DFT results

Task: estimate the r2SCAN+SOC result for C substituting for N (site 2 of 2) in Zr4AuN3 (P63/mmc) (1 in 18).
Answer: density of states within about 0.4 eV of the Fermi energy 0.381 states/eV per atom

Task: estimate the HISS result for Sc7Si2Te2 (Imm2).
Answer: density of states within about 0.4 eV of the Fermi energy 0.564 states/eV per atom

Task: estimate the PBEsol result for FeIrSi2Y (I-4m2).
Answer: density of states within about 0.4 eV of the Fermi energy 0.573 states/eV per atom

Q: What does HISS give for a Cu dopant on a Pt site (10-fold site) in MoPt2Si3 (Pmc21) (substitution level 1/8)?
A: The density of states within about 0.4 eV of the Fermi energy is 0.190 states/eV per atom.